Calculated properties

Crystal  Case  Functional  Remark  Electric quadrupole interaction constant eQV_zz/h of O-17 [MHz]  Spin density integrated over the atom's Voronoi cell [electrons]
θ-aluminium oxide  pair made of Mg on the Al site and Ga on the Al site, charge +1, spin 1, on the Al site with 4 O at a mean 1.77 Å and the Al site with 6 O at a mean 1.93 Å, about C1 symmetry, nucleus: O with 3 Al at 1.77 to 1.87 Å, 5.03 Å from the atom with the most spin  r2SCAN on HSE06 geometries  -  3.17  0.076
ferroelectric orthorhombic hafnium dioxide  pair made of F on the O site and C on the O site, charge +2, spin 1/2, on the O site with 3 Hf at a mean 2.10 Å and the O site with 3 Hf at a mean 2.10 Å, about C1 symmetry, nucleus: O with 1 C at 1.43 Å and 2 Hf at 2.06 to 2.19 Å, 1.43 Å from the atom with the most spin  r2SCAN on HSE06 geometries  the electron may be partly the host's own  -6.91  0.133